Computed values

| Compound | Functional | Remark | Result |
|---|---|---|---|
| elementary step C₂H₄* + * → CH₂CH* + H* on Ru(101̄5) | r2SCAN+rVV10//rev-vdW-DF2 | the same calculation in rev-vdW-DF2 missed its lab check | transition-state energy relative to the adsorbed reactant 0.53 eV; transition-state energy relative to the gas-phase reactant -1.49 eV |
| elementary step CNH₂* + * → CNH* + H* on Mo(110) | RPBE//rev-vdW-DF2 | - | transition-state energy relative to the adsorbed reactant 1.20 eV |